DFT results

* bilayer with CdPSe<sub>3</sub> on top of In2Se3-tet: r2SCAN+rVV10 with HSE06 band edges (remark: this method failed a lab check: barrier for holes) barrier height for holes going from In<sub>2</sub>Se<sub>3</sub>-tet to CdPSe<sub>3</sub> 0.733 eV
* ScB<sub>2</sub> (10-11)/SrTiO<sub>3</sub> (110) interface: r2SCAN+rVV10 shortest interatomic distance across the interface 1.44 Å, interface dipole (ID) -0.102 eV
* P-3m1 BaMg2As2(10-11) on P3121 Se(10-10): r2SCAN+rVV10 with HSE06 band edges barrier height for holes going from BaMg<sub>2</sub>As<sub>2</sub> to Se 0.673 eV, barrier height for electrons going from Se to BaMg<sub>2</sub>As<sub>2</sub> 0.671 eV
* GaAs (110)/Si (110) interface: r2SCAN+rVV10 work of interfacial separation 2.58 J m-2, shortest interatomic distance across the interface 2.36 Å, interface dipole (ID) -0.260 eV